Si(001) 2x1 (rest of the surface covered with Cl), reaction Si3H8(g) → Si2H5* + SiH3* (dissociative adsorption) at the two atoms of one dimer (bare Si and bare Si), 2.36 nm² surface cell by transition-state theory on rev-vdW-DF2//r²SCAN+rVV10 (remark: r2SCAN+rVV10 missed its lab check on barriers) -> log10 of the rate constant (s⁻¹) for reaction from the adsorbed state at 800 °C 10.0, log10 of the rate constant (s⁻¹) for reaction from the adsorbed state at 1000 °C 10.2